Formula; System; Functional; Remark; Reverse H/D kinetic isotope effect at 125 °C; Reverse H/D kinetic isotope effect at 400 °C
Si4O5N2 on Si(001); Si dangling bond (backed by three Si, a model of the Pb1 centre) near the interface, 1.0 Å into the Si from interface 2, total charge +1, reaction: Si-H → H in one of that atom's back bonds; r2SCAN + harmonic transition-state theory; "one path at one site in one model; the bonds that change differ from those named; only H's modes are counted, with one too many at the saddle; no tunnelling; the same calculation in HSE06 missed its lab check"; 1.3; 1.1
O vacancy near the interface of GeO2-on-Ge(001) (structure model 2); 1.5 Å into the Ge from interface 1, total charge 0, reaction: Ge-Ge + H2O → Ge-OH + H-Ge; r2SCAN + harmonic transition-state theory; "one path at one site in one model; the products have a lower arrangement; only H's modes are counted; no tunnelling; not checked against measurements"; 2.1; 1.7
an O vacancy near the interface of Al2O3 on As-terminated In0.5Ga0.5As(001); 1.8 Å into the amorphous Al2O3 from interface 1, the upper As-terminated (001) face of In0.5Ga0.5As against Al2O3, total charge 0, reaction: the O vacancy + H2 → 2 H on its cations; r2SCAN + harmonic transition-state theory; "one path at one site in one model; only H's modes are counted; no tunnelling; not checked against measurements"; 1.6; 1.4